r2SCAN on HSE06 geometries gives tungsten on a lattice site in germanium-I (at the measured lattice, charge -1, spin 1/2, about D2d symmetry, nucleus: Ge with 4 Ge at 2.45 Å, 4.01 Å from the atom with the most spin, mean of 4 alike) a local spin population from Voronoi analysis of 0.021 electrons.

ωB97M-V//ωB97X-D3(BJ) predicts that gaseous CrO2H(NMe2) (name: (dimethylamido)hydridodioxochromium) has a N(2p) character of the hole left by vertical ionisation of 52 %, a Cr(3d) character of the hole left by vertical ionisation of 15 %, a H(1s) character of the hole left by vertical ionisation of 14 %, an O(2p) character of the hole left by vertical ionisation of 13 %, a C(2p) character of the hole left by vertical ionisation of 4 % and an RMS radius of the vertically ionized orbital of 1.7 Å.

HSE06 on r2SCAN geometries gives an In atom (bonded to 6 O at 2.14 to 2.28 Å) in amorphous In-Zn oxide (In:Zn = 5:1) (defect-free, quenched sample 5) (remark: such values missed their lab check, which had only other elements; a learned potential made the glass) a ¹¹⁵In NMR quadrupolar coupling parameter C_Q of 135 MHz.

rev-vdW-DF2//r2SCAN+rVV10 gives the etch step (*Si)(*SiF)2SiF + HCl(g) → (*Si)(*SiF)SiClF + *SiHF (HCl breaking the Si-Si chain bond) on F-Si(110) surface with each top Si atom singly terminated (1.25 nm² cell) (remark: not checked against measurements) an adsorption energy E_ads before reaction (negative = exothermic) of -0.20 eV and an energy of the product state with respect to the non-interacting reactants of 0.21 eV.

r2SCAN on HSE06 geometries predicts that the complex formed by nitrogen at the oxygen position and indium at the hafnium position in monoclinic hafnium dioxide [P21/c] (charge +3, spin 1/2, on the O site with 3 Hf at a mean 2.08 Å, about C1 symmetry, nucleus: Hf with 6 O at 2.06 to 2.16 Å and 1 N at 2.43 Å, 2.43 Å from the atom with the most spin) has a local spin population from Voronoi analysis of -0.005 electrons.

DD-r2SCAN predicts that iron at the aluminum position in rhombohedral perovskite lanthanum aluminum oxide (in its lowest form at each charge) (remark: rough, as the host's stress is far from linear; not checked against measurements) has a pressure coefficient of the energy separation from the VBM up to the (0/-1) level of 27 meV/GPa and a ∂(E_CBM − ε(0/-1))/∂P of -35 meV/GPa.

HISS predicts that oxygen vacancy (V_O) close to the interface between amorphous HfO2 and amorphous SiO2 (model 2) (1.2 Å into the amorphous SiO2 from interface 1, total charge 0, reaction: Si-Si + HF → Si-F + H-Si) (remark: one path at one site in one model; an end point may not be fully relaxed; may include a change elsewhere in the stack; the products have a lower arrangement; not checked against measurements) has an EFS − E(site⁰) − E(HF, gas) of -0.65 eV.

HSE06-D3(BJ)//r2SCAN+rVV10 gives the reaction Si-H* + SiH3(NiPr2) → Si-SiH3* + HNiPr2 (ligand exchange on a hydrogen-ended surface) on H:Si0.5Ge0.5(100)-2×1 (two H per dimer, one on each atom) (1.22 nm² cell) (remark: not checked against measurements; a higher saddle may lie on the way; one random arrangement of the alloy; the by-product is still bonded) an activation energy of the reverse reaction starting from the adsorbed products of 0.44 eV.

BEEF-vdW on rev-vdW-DF2 geometries gives an ordered monolayer of the carboxylic acid C7HF5O2 (R-COOH → RCOO* + H*, R = pentafluorophenyl, H* on a surface anion) on bare rutile SnO2(110) (3.11 molecules per nm², 2 per cell) (remark: not checked against measurements; sensitive to the slab's thickness) an energy change per molecule on reaction of the gas with the uncoated surface (negative if energy is released) of -2.40 eV.

r2SCAN+rVV10 predicts that the reaction Si-Si + HCl → Si-Cl + H-Si of one molecule with one Si-Si bond in a-Si:H with 10 at.% H (H12Si108 model) (at one 2.29 Å bond picked for a low transition state, with the attacked Si bonded to 4 Si, and the leaving Si to 4 Si at angles of 62°, 111° and 138° to the bond, with the molecule beside it, before it reacts) (remark: a learned potential made the glass) has an atoms-in-molecules (AIM) charge on the Si undergoing attack of 0.00 e, a net atomic charge of the leaving Si from Bader analysis of -0.28 e, a Bader charge of the chlorine from the molecule of -0.42 e and a Bader charge q(H) of the transferred atom of 0.28 e.

PBEsol ΔSCF on r2SCAN+rVV10 geometries gives an S atom (bonded to 3 Ru of the surface) of adsorbed atomic S on (0001) face of ruthenium with 25% of its hcp hollows filled by oxygen in a 2×2 superstructure (coverage 0.99 per nm²) (remark: not checked against measurements) an EB(S 2p3/2) + Φ(adsorbate-free surface) − EB(S 2p3/2 of S bonded to 2 H in gas-phase H2S) of -3.25 eV.

r2SCAN ΔSCF on r2SCAN+rVV10 geometries gives an F atom (bonded to Ta) of intact adsorbed TaF5 on clean Mo(110) (coverage 0.89 per nm²) (remark: not checked against measurements; partly dissociated, with a bond stretched by over 18%) a ΔEB(F 1s) + Φ(adsorbate-free surface), relative to the average over 5 F bonded to Ta in gaseous TaF5 of -3.84 eV, an initial-state part of the F 1s shift (relative to F bonded to Ta in gaseous TaF5, a mean over 5 such atoms, after adding the adsorbate-free surface's work function) of -1.18 eV and a final-state (screening) part of the F 1s shift (relative to F bonded to Ta in gaseous TaF5, a mean over 5 such atoms, after adding the adsorbate-free surface's work function) of -2.66 eV.

PBEsol ΔSCF on r2SCAN+rVV10 geometries gives a Si atom (bonded to 3 H and N; one of 2 alike) of intact adsorbed trisilylamine on bare m-ZrO2(-111) surface (coverage 0.75 per nm²) (remark: not checked against measurements; at best metastable, as a reacted form is lower) a Si 2p3/2 core-level shift with respect to gaseous SiH3(NSi2H6) (its Si bound to 3 H and N) of -1.26 eV.

r2SCAN+rVV10 predicts that Mg-substituted polar orthorhombic Hf0.25Zr0.75O2 with Mg on 6.25% of cation sites and 3.12% of the O sites vacant to compensate it (stress-free, one quasi-random Zr23Hf7Mg2O62 cell) (remark: not checked against measurements) has a lattice parameter a of 5.228 Å, a lattice parameter b of 5.056 Å and a cell length c of 5.089 Å.

r2SCAN ΔSCF on r2SCAN+rVV10 geometries predicts that a C atom (bonded to H, 2 C and Hf; one of 8 alike) of intact adsorbed Hf(MeCp)2Me(OMe) on amorphous SiO2 with 4.1 F per nm² (coverage 0.69 per nm²) (remark: its lab check passed, but had no case like this; one small patch, and a learned potential made the glass; the surface is metastable, as it has a lower form; partly dissociated, with a bond stretched by over 18%) has a C 1s binding energy (referenced to the vacuum level of the adsorbate-free surface, calibrated to one measured line) of 290.39 eV.

ωB97X-D3(BJ) predicts that the gas-phase protolysis Ni(CH2CHCH2)Cp + HBr → Ni(CH2CHCH2)Br + CpH has a Ni-Br bond length in the first product (bond formed by the reaction) of 2.21 Å, a Mayer bond order of the new Ni-Br bond in the first product of 0.92, a Hirshfeld stockholder charge on the first product's nickel atom of 0.14 e, a H-C bond length in the second product (bond formed by the reaction) of 1.11 Å and a MBO of the newly formed H–C bond in product 2 of 0.92.

DFT-HSE06 gives silver at the magnesium position in periclase (magnesia) (charge 0, spin 1/2, about D4h symmetry, nucleus: Ag with 6 O at 2.14 to 2.26 Å, part of the defect and with the most spin) (remark: transition-metal guests' couplings missed their lab check; the orbital term is left out, and may be large) a ¹⁰⁷Ag A-tensor principal component (smallest in magnitude) of 24.8 MHz, a middle principal value of A(¹⁰⁷Ag) by magnitude of 133 MHz, a strongest principal component of the silver-107 hyperfine interaction of 133 MHz and a core-polarization part of the isotropic ¹⁰⁷Ag hyperfine coupling of 20.7 MHz.

PBEsol ΔSCF on r2SCAN geometries gives a Hf atom (bonded to 5 O at 2.03 to 2.29 Å and 1 N at 2.14 Å; bonded to the added N; 3.0 Å into the amorphous HfO2 from the electrode's outer plane) at N on O's site (2.1 Å into the amorphous HfO2 from the electrode's outer plane) in a stack of TaN(001)/a-HfO2/TaN(001) (+4.8 O/nm²) (remark: atoms' shifts narrowly missed their lab check; one small model of the interface; the stack has a lower, rebuilt form; includes a wider rearrangement of the stack; the frozen core made Hf's shifts 21% too large in test molecules) an EB(Hf 4f, with defect) − EB(Hf 4f, same atom without defect) of -0.37 eV, a Hf 4f chemical shift due to initial-state effects, relative to the same atom in the defect-free system of -0.28 eV and a final-state relaxation contribution to the Hf 4f BE shift vs. the same atom with no defect of -0.09 eV.

ωB97X-D3(BJ) predicts that the reactant complex (RC) for the ligand-exchange reaction Hf(C2H5)F3 + Zn(C2H5)2 → Hf(C2H5)2F2 + Zn(C2H5)F in the gas phase (singlet) has a Hf–F distance (bond broken in the reaction) of 1.93 Å, a Mayer bond order of the reaction's scissile Hf–F bond of 0.89, a Zn–C distance (bond broken in the reaction) of 1.99 Å, a Mayer bond order of the reaction's scissile Zn–C bond of 0.85, a distance between the Hf and C atoms that become bonded in the reaction of 2.82 Å and a MBO(Hf–C) for the bond formed during the reaction of 0.14.

DD-RSH-CAM predicts that a palladium interstitial in α-gallia [R-3c] has a minimum Pd–O interatomic distance in charge state +3 of 1.98 Å, a minimum Pd–O interatomic distance in charge state +2 of 2.12 Å, a minimum Pd–O interatomic distance in charge state +1 of 2.16 Å and a minimum Pd–O interatomic distance in charge state 0 of 2.06 Å.

rev-vdW-DF2 gives the reaction SiH2Cl2* → SiH2Cl* + Cl* on Si-terminated PtSi(011) (axes b < a < c) precovered with 6.3 Cl per nm² (1.58 nm² cell) (remark: this method missed its lab check on clean surfaces' barriers; the barrier may be too high, as the path starts above the reactants' lowest state; the surface itself rearranges; the layer rearranges into a higher form than its reference, and a lower one may exist) a transition-state energy relative to the gas-phase reactant of 1.92 eV.

DFT-r2SCAN predicts that an O atom (bonded to 3 In and 1 Ga; 3.62 Å from the defect) at an O vacancy with one H 2.3 Å away (charge +1; as H on metal; the missing O was bonded to 1 In, 1 Ga and 2 Zn; the metals nearest to the vacant site are Ga at 2.0 Å, Zn at 2.2 Å, Zn at 2.4 Å, In at 3.0 Å and Ga at 3.1 Å) in am-InGaZnO4 (remark: such values missed their lab check; a learned potential made the glass) has an electric quadrupole coupling constant C_Q of the O-17 nucleus of -2.42 MHz and an electric field gradient asymmetry parameter of 0.81.

DFT-HSE06 predicts that chromium at the silicon position in sinoite (disilicon dinitride oxide) (net spin 2 μB at charge 0 and 3 μB at charge -1) has a mass-weighted displacement ΔQ between charge states 0 and -1 of 2.00 amu^½ Å and a maximum atomic displacement between charge states 0 and -1 of 0.32 Å.

DFT-HSE06 predicts that N adatom on a freestanding 1T-phase SnSe2 monolayer (remark: a further charge may be stable; a charge is only barely stable) has a favored charge state with the Fermi energy at the gap centre of 0.00 e, a highest thermodynamically stable charge state of 1 e and a lowest thermodynamically stable charge state of -1 e.